K2RaTa2O7 (space group I4/mmm) / DFT-r2SCAN / hole mass (in the ab plane) 1.5 m_e
BaS2H2 (space group P-3m1, #164) / r2SCAN+rVV10 / hole mass (in the ab plane) 1.1 m_e / hole mass (along c) 1.4 m_e
VPbCaCl6 (space group P-31c, #163) / r2SCAN+U+rVV10 / hole mass (in the ab plane) 22 m_e
Sn3ZrLi2S6 (space group C2/m, #12) / DFT-r2SCAN / hole mass (at 7° from [101]) 0.18 m_e / hole mass (at 6° from [10−1]) 0.37 m_e / hole mass (along b) 0.45 m_e
Rb2NaTlBr4 (space group P2/m) / r2SCAN+rVV10 / hole mass (at 9° from c) 1.1 m_e / hole mass (along b) 3.0 m_e / hole mass (at 9° from the normal to the bc plane) 3.9 m_e
Al2SrBr8 (space group P2/c, #13) / r2SCAN+rVV10 / hole mass (along b) 1.6 m_e / hole mass (at 7° from a) 7.0 m_e / hole mass (at 7° from the normal to the ab plane) 10 m_e
K2IBr (space group Pmmn, #59) / r2SCAN+rVV10 / hole mass (along a) 0.81 m_e / hole mass (along b) 4.2 m_e / hole mass (along c) 27 m_e
beta-GaLi3F6 / DFT-r2SCAN / hole mass (along c) 21 m_e
SrGaNpO6 (space group P-31c) / DFT-r2SCAN / hole mass (in the ab plane) 12 m_e / hole mass (along c) 3.6 m_e
HgLiRbSe2 (space group I-4m2, #119) / r2SCAN+rVV10 / hole mass (in the ab plane) 2.0 m_e / hole mass (along c) 0.26 m_e
Li3Pm2ErSe6 (space group C2/m) / DFT-r2SCAN / hole mass (normal to the ab plane) 0.34 m_e / hole mass (along b) 1.9 m_e / hole mass (along a) 1.9 m_e
AuK5Sb2 (space group R-3m, #166) / r2SCAN+rVV10 / hole mass (in the ab plane) 3.4 m_e / hole mass (along c) 1.6 m_e